Crystal & Case & Method & Remark & Energy of the transition state relative to the neutral site alone and a free H atom [eV] \\
\hline
regular Si–O bond near the SiO2/GaN(1-100) interface & 1.3 Å into the amorphous SiO2 from interface 1, total charge 0, reaction: among the atoms of Si-O + a free H atom, a step that forms O-H & RPBE & one path at one site in one model; a more direct path may be much lower; not checked against measurements & 0.98 \\
O vacancy near the interface of SiO2 on both polar faces of 4H-SiC & 3.5 Å into the amorphous SiO2 from interface 1, the Si face, (0001), of 4H-SiC against SiO2, total charge 0, reaction: Si-Si + a free H atom → Si• + H-Si, or a bridge of H & r2SCAN+rVV10 & one path at one site in one model; not checked against measurements & 0.16 \\